Task: estimate the r2SCAN-D4//ωB97X-D3(BJ) result for the gas-phase ligand exchange AlH(CH3)2 + AlH3 → AlH2(CH3) + AlH2(CH3) (remark: not checked against measurements).
Answer: reaction enthalpy at 298 K -0.4 kJ/mol

Q: What does r2SCAN+rVV10 give for a surface Mg atom (bonded to 5 O, and to O of the adsorbate; 0.1 Å above the adsorbate-free surface's top heavy atom; one of 2 alike) beside adsorbed atomic O on MgO(100) (clean surface) (θ = 0.71 nm⁻²)?
A: The shortest bond length Mg-O is 2.05 Å, the longest bond length Mg-O is 2.32 Å and the bond length Mg-O (to the adsorbate) is 2.07 Å.

Q: What does r2SCAN+rVV10//rev-vdW-DF2 give for the reaction SiHCl* → SiCl* + H* on Si-terminated ZrSi2(021) (axes c < a < b) (remark: not checked against measurements)?
A: The reaction energy (each species adsorbed separately) is -0.66 eV.

Task: estimate the HISS result for a near-interface oxygen vacancy at Al₂O₃/4H-SiC(0001) (4H-SiC(0001)/a-Al₂O₃, Si face, interface 1, 3.4 Å into a-Al₂O₃, site coordinated by 3 Al) (remark: one site in one model; includes a wider rearrangement of the stack; not converged with the cell's size; a lower structure may be missing; the same calculation in HSE06 missed its lab check).
Answer: effective correlation energy U (charge +1) -2.34 eV

Task: estimate the r2SCAN+rVV10//rev-vdW-DF2 result for CF₃CHO(ads) → CF₃CO(ads) + H(ads) on the Rh(111) surface (remark: not checked against measurements; the slab's lower magnetic state isn't used).
Answer: reaction energy (each species adsorbed separately) -0.49 eV

Q: What does PBEsol give for interstitial Ar in β-Ga2O3 (C2/m) (in the lowest form on its migration path) (remark: not checked against measurements)?
A: The relaxation volume (charge 0) is 18.5 Å³.

Task: estimate the transition-state theory on HSE06-D3(BJ)//r2SCAN+rVV10 result for the reaction [C4H9O3P]H* + MoO2Cl2 → [C4H9O3P]MoO2Cl* + HCl at a full inhibitor layer of butylphosphonic acid (bound by BuPO3H2 + OH* → PC4H10O3* + H2O; 5.4 per nm²), less one molecule per cell, on amorphous Al₂O₃ with 7.2 OH per 100 Å² of surface (1.11 nm² slab cell, gas phase at 10 Pa) (remark: not checked against measurements; no saddle was found; one patch of a glass that a learned potential made; the products lie above the transition state; the reference layer relaxed to a lower form; the slab has a lower form; with estimated vibrations).
Answer: log10 of the net rate per site in s⁻¹, ignoring competing reactions (250 °C) 2.7, log10 of the net rate per site in s⁻¹, ignoring competing reactions (400 °C) 1.9 and log10 of the net rate per site in s⁻¹, ignoring competing reactions (550 °C) 1.4

Q: What does r2SCAN+rVV10 give for a 5-atom Cu nucleus on low-cristobalite SiO₂(101) carrying 4.9 Si-H surface species per nm² (remark: this method missed its lab check; reactions weren't searched for, so a lower one may exist)?
A: The energy of a form that breaks surface bonds, relative to the lowest intact form is -0.45 eV.

Q: What does r2SCAN with HSE06 band edges give for a Siᵢ center in gallium(III) nitride (remark: a lower state may be missing; the host's gap may be too narrow)?
A: The transition level above valence band (+2/0) is 2.85 eV and the transition level below conduction band (+2/0) is 0.36 eV.

Q: What does r2SCAN give for a Ga atom (bonded to 5 O at 1.92 to 1.98 Å) in amorphous InGaZnO₄ quenched at 270 K/ps (sample 7, generated by quenching, no defect introduced) (remark: such values missed their lab check; a learned potential made the glass)?
A: The quadrupole coupling C_Q of ⁷¹Ga is 13.2 MHz and the field-gradient asymmetry η is 0.57.

Task: estimate the r2SCAN+rVV10 result for wurtzite Ga₀.₇₅Sc₀.₂₅N with 16.7% La on the cation sublattice (fully relaxed, one Ga₂₈Sc₁₂La₈N₄₈ SQS, lowest unconstrained polarization switching pathway found for 48 f.u.).
Answer: volume per cation site (at the transition state) 27.35 Å³, c/a ratio (at the transition state) 1.579 and calculated band gap (at the transition state) 1.8 eV

Q: What does ωB97M-V/SMD//B3LYP-D4 with no outer waters give for aqueous [Ti(C3H2O4)(OH)3(H2O)]⁻ (distorted octahedral, singlet, ligand bound by 2 carboxyl O; ligand, in any protonation state: malonate)?
A: The lowest Wiberg bond order from Ti to the ligand's carboxyl O is 0.42, the highest Wiberg bond order from Ti to the ligand's carboxyl O is 0.46, the lowest Wiberg bond order from Ti to hydroxide is 0.91, the highest Wiberg bond order from Ti to hydroxide is 0.95 and the Wiberg bond order from Ti to water is 0.21.

Task: estimate the transition-state theory on r2SCAN+rVV10 result for the reaction Ru(tmm)(CO)3 → C7H5O3Ru* + H* (by C-H scission; Ru(tmm)(CO)3 = tricarbonyl(trimethylenemethane)ruthenium) at a full inhibitor layer of acetylacetone (enol) (bound by Hacac → C5H7O2* + ½ H2; 2.5 per nm²) on bare Ru(0001) (1.57 nm² cell, gas at 10 Pa) (remark: not checked against measurements; assumes that the H is carried off; with estimated vibrations).
Answer: log10 of the net rate per site in s⁻¹, ignoring competing reactions (150 °C) -15.1, log10 of the net rate per site in s⁻¹, ignoring competing reactions (250 °C) -12.5 and log10 of the net rate per site in s⁻¹, ignoring competing reactions (350 °C) -10.6

Q: What does rev-vdW-DF2 give for the reaction Ta(N(CH3)2)3(NH3)* → Ta(N(CH3)2)3* + NH3* on N-terminated ε-TaN(10-11) (remark: this method missed its lab check)?
A: The activation barrier from the adsorbed reactant is 0.59 eV.

Q: What does r2SCAN ΔSCF on r2SCAN+rVV10 geometries give for a Si atom (bonded to O and 3 C) of intact adsorbed SiMe3(OMe) on NiAl(110) (clean surface) (θ = 1.08 nm⁻²) (remark: its lab check passed, but had no case like this; the hole is probably overscreened in this small cell)?
A: The core-level Si 2p3/2 binding energy (from the Fermi level, calibrated to one measured line) is 101.78 eV.

Q: What does r2SCAN+rVV10 give for wurtzite AlN with Mg on 8.33% of the cation sites and Ti on 8.33% of the cation sites ((0001) film at -1% biaxial strain, one quasi-random Al40Mg4Ti4N48 cell) (remark: not checked against measurements)?
A: The static permittivity perpendicular to c (at fixed strain) is 8.40 and the static permittivity along c (at fixed strain) is 10.59.

Q: What does HSE06+rVV10 on r2SCAN+rVV10 geometries give for one Mn atom on substrate-free monolayer 1H-MoSe₂ with a Mo-centred vacancy including three of its first-shell Se atoms (cut from the top face) (remark: not checked against measurements; the top is a crossing of two electronic states; assumes that the spin changes freely; leaving the opening costs more)?
A: The barrier to pass through the sheet from where it lands (from above) is 0.11 eV and the barrier to pass through the sheet from where it lands (from below) is 0.04 eV.

Q: What does r2SCAN give for Mg and Ta co-doped wurtzite AlN (16.7% and 8.33% of cation sites, respectively) ((0001) layer, +3% biaxial strain, one quasi-random Al₃₆Mg₈Ta₄N₄₈ structure, lowest polarization-inversion path found with no constraint on the path, 48 formula units) (remark: not checked against measurements)?
A: The switching barrier is 65.6 meV per formula unit.

Task: estimate the rev-vdW-DF2//r2SCAN+rVV10 result for the reaction SiH3* → SiH2* + H* (decomposition of an adsorbed fragment; the group's H moves to a surface C atom that is bonded to its site) at two bonded surface atoms (Si-SiH3 and bare C) on otherwise H-covered 4H-SiC(11-20) (A = 1.07 nm² per surface cell) (remark: r2SCAN+rVV10 missed its lab check on barriers).
Answer: activation barrier 1.09 eV and reverse barrier 1.65 eV

Task: estimate the HSE06 on r2SCAN+rVV10 geometries result for 3-layer InSe with AbbA BccB CaaC stacking (site order: bottom to top, uppercase = anion) (remark: not checked against measurements).
Answer: valence band maximum relative to the vacuum above (at 0.13 of the way from Γ to M) -6.006 eV, share of the valence band maximum on layer 1 from the bottom 26 %, share of the valence band maximum on layer 2 from the bottom 49 %, share of the valence band maximum on layer 3 from the bottom 25 %, conduction band minimum relative to the vacuum above (at Γ) -4.373 eV and share of the conduction band minimum on layer 1 from the bottom 28 %

Q: What does r2SCAN-D4/SMD//B3LYP-D4 with no outer waters and a literature proton hydration energy give for the aqueous half-reaction [Cu(C5H5N)(H2O)4]²⁺ + e⁻ ⇌ [Cu(C5H5N)(H2O)2]⁺ + 2 H2O (ligand, in any protonation state: pyridine) (remark: the same calculation in ωB97M-V/SMD missed its lab check; the method's mean absolute error on like measurements is 0.26 V)?
A: The standard reduction potential vs SHE is 0.45 V.

Task: estimate the CCSD(T)//ωB97X-D3(BJ) result for the ligand redistribution Al(CH₃)₂Cl(g) + AlH(CH₃)₂(g) → AlH(CH₃)Cl(g) + Al(CH₃)₃(g) (remark: not checked against measurements).
Answer: reaction enthalpy at 298 K 4.1 kJ/mol

Q: What does r2SCAN+rVV10 on rescaled rev-vdW-DF2 geometries give for Ge in place of one Si atom in the top plane of the Mo/Si-terminated tetragonal MoSi2(110) surface (remark: the same calculation in rev-vdW-DF2 missed its lab check on pure metals)?
A: The substitution energy (Ge taken from solid Ge, Si returned to solid Si) is 0.32 eV and the segregation energy (from the like site 4.5 Å deep, negative if this site is favored) is -0.33 eV.

Q: What does ωB97M-V/C-PCM//B3LYP-D4 with no outer waters give for the aqueous complexation of [Ru(C₂O₄)(H₂O)₄]⁺ by C₂O₄²⁻ yielding [Ru(C₂O₄)₂(H₂O)₂]⁻ + 2 H₂O (ligand, in any protonation state: oxalate) (remark: the same calculation in ωB97M-V/SMD missed its lab check)?
A: The log10 of the binding constant at 25 °C is 29.7.